First-principles data

MACE-MPA-0 (machine-learned potential) predicts that ZrPtNi2Si4 (Pm) has a formation energy of -0.50 eV per atom.

MACE-MPA-0 (machine-learned potential) predicts that chalcopyrite GaAgTe2 has a formation energy of -0.32 eV per atom. Measurements on it find a formation enthalpy of -119.6 kJ/mol (298 K, EMF).

TPSS gives MgSiSb2O8 (Amm2, no. 38) (remark: doubtful: it includes the strain energy of another functional's geometry) a formation energy of -1.61 eV per atom.

PET-OMAD-S (machine-learned potential) gives Ga2InSb2As (I-4m2, no. 119) a formation energy of -0.13 eV per atom.

DFT (LDA) predicts that RbAsTe2 (P4/mbm) (remark: doubtful: it includes the strain energy of another functional's geometry) has a formation energy of -0.23 eV per atom.

DFT (PBE) gives ZnLiAsO4 (I-4, no. 82) a formation energy of -1.59 eV per atom.

DFT (LDA) predicts that Al3Cu3N2F6 (P-4m2, no. 115) (remark: doubtful: it includes the strain energy of another functional's geometry) has a formation energy of -1.89 eV per atom.

PBE+U predicts that CuEuBaSi3 (Fddd, no. 70) has a formation energy of -0.45 eV per atom.